cubic yttria (space group No. 206), Ag interstitial (Agᵢ)
functional: HSE06
remark: the guest may have taken a host atom's site
nearest-neighbor Ag-O distance (charge state -1): 2.24 Å

rutile TiO2 (space group P42/mnm), interstitial Ag
functional: DD-RSH-CAM
remark: the guest may have taken a host atom's site
nearest-neighbor Ag-O distance (charge state +2): 1.98 Å

monoclinic zirconium dioxide (space group No. 14), Ag interstitial (Agᵢ)
functional: DD-RSH-CAM
nearest-neighbor Ag-O distance (charge state +3): 1.94 Å
nearest-neighbor Ag-O distance (charge state +2): 2.05 Å
nearest-neighbor Ag-O distance (charge state +1): 2.14 Å
nearest-neighbor Ag-O distance (charge state -1): 2.13 Å

ZnInGaO₄ (indium gallium zinc oxide) (space group No. 160), Ag substituting for In (AgIn)
functional: r²SCAN
nearest-neighbor Ag-O distance (charge state -1): 2.20 Å
off-centre displacement of the Ag atom at charge -1: 0.03 Å
nearest-neighbor Ag-O distance (charge state -2): 2.39 Å
off-centre displacement of the Ag atom at charge -2: 0.18 Å